Within r²SCAN+rVV10, the (100) surface of A15 Mo3Si [Pm-3n] is found to have a work function of 4.45 eV. Within r2SCAN, AlLa3O6 [R-3] is found to have a formation energy of -3.48 eV per atom.